Calculated properties

formula & system & method & remark & result \\
\hline
Br₂ adsorbed on the clean m-HfO₂(1̄11) surface & coverage 0.76 per nm², reacted: split into Br (on Hf) and Br (on O), 1 Br-Br bond opened & ωB97M-V//r2SCAN+rVV10 & not checked against measurements; other products may be lower & reactive adsorption energy E_ads vs. gas-phase adsorbate (more negative = stronger binding) -1.27 eV \\
chlorinated α-Al2O3(0001), with 5.1 terminal Cl and 5.1 bridging OH per nm² & Al atom (in C4H10AlO; bonded to O and C, and to 3 O of the surface) of the adsorbed product of the step O-H* + AlMe2(OiPr) → O-AlMe(OiPr)* + CH4, coverage 0.73 per nm² & HSE06 ΔSCF on r2SCAN+rVV10 geometries & not checked against measurements; the product may have lower forms & Al 2p3/2 core-level shift relative to Al bonded to O and 2 C in gas-phase AlMe2(OiPr) 1.76 eV \\
oxygen interstitial close to the amorphous Al₂O₃/amorphous InGaZnO₄ interface & interface 2, 6.0 Å deep in a-InGaZnO₄, charge +2 bonded to 2 O, charge -2 bonded to 1 Ga + 3 In + 1 Zn & TASK & one site in one model; a metastable level in HSE06; the defect moves or rebonds away from this site; the same calculation in HSE06 missed its lab check & (0/-1) charge transition level above the VBM of amorphous InGaZnO₄ 1.16 eV \\
bare (101) surface of anatase TiO₂ & C atom (bonded to 3 H and C) of intact adsorbed acetic acid, adsorbed at an areal density of 0.86/nm² & PBEsol ΔSCF on r2SCAN+rVV10 geometries & - & C 1s core ionization energy (relative to the vacuum level of the surface with no adsorbate, calibrated using one experimental peak) 291.07 eV \\
reaction Si3H8* → SiH3SiH2SiH2* + H* on Si-terminated CoSi2(111) precovered with 2.7 Me-amd per nm² & 1.49 nm² cell, Me-amd: N,N'-dimethylacetamidinate & r2SCAN+rVV10//rev-vdW-DF2 & the same calculation in rev-vdW-DF2 missed its lab check on clean surfaces' barriers; the layer has a lower arrangement that the search missed & intrinsic activation energy of the surface step, from the adsorbed reactant 0.65 eV; ETS − E(gas-phase reactant) 0.14 eV \\
gaseous SiH2(NH2)2 & name: diaminosilane & binary-encounter-Bethe (BEB) theory on G0W0 levels//ωB97X-D3(BJ) & not checked against measurements & total ionization cross section at an incident electron energy of 10 eV 0.0110 Å²; total ionization cross section at an incident electron energy of 12 eV 0.461 Å²; total ionization cross section at an incident electron energy of 15 eV 1.52 Å²; total ionization cross section at an incident electron energy of 20 eV 3.65 Å²; total ionization cross section at an incident electron energy of 30 eV 6.73 Å²; total ionization cross section at an incident electron energy of 50 eV 9.16 Å² \\
amorphous oxide of In and Zn in the atomic ratio 1:3 & O atom (neighbours Zn at 1.86 Å (which has 4 O), Zn at 1.91 Å (5 O), In at 2.04 Å (5 O); H at 2.17 Å; 2.16 Å from the defect) at an O vacancy with one H 2.5 Å away (charge -1; as H on metal; the missing O was bonded to 1 In and 3 Zn; the metals nearest to the vacant site are Zn at 1.5 Å, Zn at 1.7 Å, In at 2.1 Å, Zn at 2.1 Å and Zn at 3.1 Å) & LAK ΔSCF on r2SCAN geometries & not checked against measurements; a learned potential made the glass; it may ionize in a larger cell; metals trap two of the electrons, and in HSE06 such forms are almost never as stable as charge +1; without the cell's charged background, about 0.2 eV higher per unit of positive charge & ΔBE(O 1s) relative to the O mean in the defect-free film -0.73 eV \\
non-crystalline Ga₂O₃ & Ga atom (bonded to 4 O; 3.20 Å from the defect) at an O vacancy holding one H (charge -1; as H on metal; the missing O was bonded to 3 Ga; nearest metals Ga at 1.4 Å, Ga at 1.7 Å, Ga at 2.1 Å, Ga at 3.1 Å and Ga at 3.5 Å) & r2SCAN meta-GGA & such values missed their lab check; a learned potential made the glass; metals trap two of the electrons & C_Q (e²qQ/h) of ⁷¹Ga -19.0 MHz; asymmetry parameter η of the electric field gradient tensor 0.66 \\
AlN (aluminium nitride) & Ta substituting for Al (Ta_Al), charge 0, spin 1, about C3v symmetry, nucleus: Al with 4 N at 1.89 to 1.97 Å, 4.62 Å from the atom with the most spin & PBEsol on HSE06 geometries & the isotropic part lacks core polarization & ²⁷Al isotropic hyperfine coupling constant -1.11 MHz; axial part b of the aluminum-27 hyperfine interaction (A∥ = A_iso + 2b) -0.06 MHz \\
InGaZnO₄ (space group R3m) with 6.25% W substitution on the Zn sublattice (7.7×10²⁰ cm⁻³) & Ga–Zn layer-segregated crystal, periodically repeated neutral dopant, fixed undoped r2SCAN cell, 3m-symmetric site, no spin–orbit coupling & TASK on r2SCAN geometries & the same calculation in HSE06 missed its lab check & rigid-band blue shift of the absorption edge of the undoped host at the same electron density 1.362 eV; Drude effective mass of the dopant-free host with as many conduction electrons, modelled with rigid bands 0.507 m₀; unscreened Drude plasma frequency of the pure host with equivalent rigid-band electron doping 2.04 eV \\
elementary step Rh(cod)(ads) + O(ads) → Rh(cyclo[CH₂CH₂CHCHCH₂CHCHCH])(ads) + OH(ads) on Rh(100) & cod: 1,5-cyclooctadiene & harmonic transition-state theory on RPBE//rev-vdW-DF2 & - & common logarithm of the rate constant of the forward reaction in s⁻¹ per site, at 200 °C and unit coverages 1.2; common logarithm of the rate constant of the forward reaction in s⁻¹ per site, at 300 °C and unit coverages 3.2; common logarithm of the rate constant of the forward reaction in s⁻¹ per site, at 400 °C and unit coverages 4.6; log10 of the reverse rate coefficient in s⁻¹ per surface site at 300 °C, for unit coverages of the reacting species 7.6 \\
a Ge dangling bond (backed by two O and one Ge) near the interface of GeO2 on Ge(001) (model 2) & 1.1 Å into the amorphous GeO2 from interface 1, total charge 0, reaction: Ge• + NH3 → Ge-NH2 + H & RPBE + transition-state theory with a kT/h prefactor & one path at one site in one model; the bonds that change differ from those named; the released atom ends up bonded, not free; a carrier stays in the bands, so the reacting atoms have another charge; not checked against measurements & log10 of the ZPE-corrected forward rate constant in s⁻¹ at 125 °C -3.9; log10 of the ZPE-corrected forward rate constant in s⁻¹ at 400 °C 3.2; decadic logarithm of the ZPVE-corrected rate constant of the reverse reaction in s⁻¹ at 125 °C 1.8; decadic logarithm of the ZPVE-corrected rate constant of the reverse reaction in s⁻¹ at 400 °C 6.6 \\